Within DFT-r2SCAN, Be3Al2C3 [P3m1] is found to have a formation energy of -0.20 eV per atom.

LaCuSiTe₄ [P4/nmm] was studied in r²SCAN+rVV10, where its net magnetic moment equals 0.00 μB per atom.